{"formula": "AlCl₃⁻ + C₂H₄⁺ ion-pair channel of gas-phase AlCl₃(C₂H₄) under electron impact", "xc": "r2SCAN-D4//ωB97X-D3(BJ)", "remark": "not checked against measurements", "thermodynamic threshold energy at 0 K [eV]": 9.28}